Calculated properties

| compound | space group | system | theory | remark | result |
|---|---|---|---|---|---|
| c-Si | - | substitutional sulfur atom adjacent to a substitutional platinum atom, charge 0, spin 1, about C3v symmetry, nucleus: Pt with 3 Si at 2.32 to 2.33 Å and 1 S at 2.42 Å, part of the defect and with the most spin | PBEsol on HSE06 geometries | the ground state is unsure; a mean over unlike nuclei or directions; not a gapped ground state in this method; sensitive to the k-mesh | atomic spin population (Voronoi partitioning) 0.232 electrons |
| alpha-Al2O3 | R-3c | phosphorus replacing oxygen, relaxed off-site P, interstitial–vacancy-like configuration, defect charge +5 | HSE06 (partly with r2SCAN force constants) + T-matrix | not checked against measurements; the defect's scattering is probably a little low; a charged defect's resonance can depend on the cell's size | lowest resonant phonon-scattering frequency, sharp or broad, from the scattering phase shifts 3.8 THz |
| clean Cu(111) surface | - | Cl atom (bonded to Si) of intact adsorbed SiCl3, adsorbed at an areal density of 1.14/nm² | r2SCAN ΔSCF on r2SCAN+rVV10 geometries | not checked against measurements | ΔBE(Cl 2p3/2) vs. Cl bonded to H in HCl(g) (adsorbate-free surface work function Φ added) -3.46 eV; Cl 2p3/2 BE shift, initial-state part (adsorbate-free surface WF added, reference: Cl bonded to H in gas-phase HCl) -0.08 eV; electronic relaxation part of the work-function-corrected chlorine 2p3/2 XPS shift vs. Cl attached to H in HCl vapour (Φ of the adsorbate-free surface added) -3.38 eV |
| Ag | Fm-3m | free-standing (111) slab, 0.71 nm thick,, slab of 3 atomic layers, ordered O adlayer (6.9 atoms/nm²) on the top surface, 300 K, transport along [10-1] | r2SCAN | not checked against measurements; magnetic here, unlike the bulk, perhaps spuriously | ballistic electrical conductance per unit width with a rigid -0.2 eV shift of the Fermi level 4.33 G₀/nm; ballistic electrical conductance per unit width with a rigid -0.1 eV shift of the Fermi level 4.65 G₀/nm; ballistic electrical conductance per unit width with a rigid +0.1 eV shift of the Fermi level 4.62 G₀/nm; ballistic electrical conductance per unit width with a rigid +0.2 eV shift of the Fermi level 5.01 G₀/nm |
| the gas-phase ligand exchange Sc(N(CH3)2)3 + Al(CH3)3 → Sc(N(CH3)2)2(CH3) + Al(N(CH3)2)(CH3)2 | - | - | collision-limit rate theory on r2SCAN-D4//ωB97X-D3(BJ) | not checked against measurements; no saddle was found, and the real rate may be far lower; the pair may be trapped as a complex | upper limit to log₁₀ k at 100 °C (high-pressure limit, k in cm³ molecule⁻¹ s⁻¹) -11.5; upper limit to log₁₀ k at 200 °C (high-pressure limit, k in cm³ molecule⁻¹ s⁻¹) -10.9; upper limit to log₁₀ k at 300 °C (high-pressure limit, k in cm³ molecule⁻¹ s⁻¹) -10.5; upper limit to log₁₀ k at 400 °C (high-pressure limit, k in cm³ molecule⁻¹ s⁻¹) -10.2 |
| amorphous In-Ga oxide (In:Ga = 1:5) | - | O atom (bonded to 1 In and 2 Ga; 3.80 Å from the defect) at interstitial H (charge +1; as a hydroxyl; nearest metals Ga at 2.5 Å, Ga at 2.6 Å, In at 2.8 Å, Ga at 2.8 Å and Ga at 2.8 Å) | HSE06 on r2SCAN geometries | such values missed their lab check; a learned potential made the glass; includes a lasting rearrangement of the glass | nuclear quadrupole coupling constant C_Q of ¹⁷O 5.06 MHz |
| adsorbate-free hexagonal-phase La2O3(0001) | - | ordered monolayer of the sulfonic acid C18H38O3S (R-SO3H → RSO3* + H*, R = octadecyl, H* on a surface anion), surface density 2.99 molecules per nm², 2 in each cell | rev-vdW-DF2 | not checked against measurements; includes a rearrangement of the surface | SAM formation energy per molecule vs the unfunctionalized surface and gas-phase precursor (negative if exothermic) -4.00 eV; monolayer formation energy per unit area from the uncoated surface and the gas (negative if favourable) -12.0 eV/nm² |
| monoclinic HfO2 | - | silicon replacing hafnium adjacent to niobium replacing hafnium, total spin moment of 1 μB in the 0 charge state and 2 μB in the -1 charge state, with a metastable structure in the 0 charge state | HISS | the host also self-traps holes; such values missed their lab check | emission linewidth at 0 K for hole capture by the -1 charge state 0.57 eV |
| wurtzite ZnO | - | bismuth replacing zinc, charge +2, spin 1/2, about C3v symmetry, nucleus: O with 4 Zn at 1.93 to 1.98 Å, 5.3 Å from the atom with the most spin, mean of 3 alike | r2SCAN on HSE06 geometries | in a test radical the isotropic part was over 25% off the all-electron value | ¹⁷O A_iso -4.17 MHz; A_dip(¹⁷O) (A∥ = A_iso + 2A_dip) -0.79 MHz |
| SiH3Cl(ads) → SiH3(ads) + Cl(ads) over Cp-precovered (1.9 per nm²) Co/Si-terminated CoSi(100) | - | 1.56 nm² of surface per periodic cell | optB88-vdW//rev-vdW-DF2 | the same calculation in rev-vdW-DF2 missed its lab check on clean surfaces' barriers; it may split as it lands; the barrier may be too high, as the path starts above the reactants' lowest state | activation energy from the adsorbed reactant 0.56 eV |
| interstitial O near the interface of SiO2 on Si(110) | - | 1.2 Å into the Si from interface 2, bonded to 2 Si at charge 0, bonded to 2 Si at charge -2 | HSE06 | one site in one model; its rebonding leaves an atom further out short of a bond; a charge may be bound only by the small cell; this method missed its lab check | defect effective U parameter centered on charge state -1 -2.75 eV |
| thermal ALD of CuAl2 on Al-terminated θ-CuAl2(001) from [CuI]3, then AlI3, then H2 | - | doses: 10 Pa for 2 s then 100 Pa for 10 s then 100 Pa for 10 s, with 5 s purges | a mean-field microkinetic model on rev-vdW-DF2 (worse than guessing on published processes) | this model missed its lab check; growth may be false or begin too cold, as the functionals may put it too far downhill; growth from the precursor alone may be false; saturation is unsure, as dense layers rebuild the surface; by-products leave only because the model's crowding weakens their binding; unlimited, CVD-like growth from an endless supply of gas, off the film's composition | net per-cycle Al growth at 400 °C 0.033 atoms/nm² |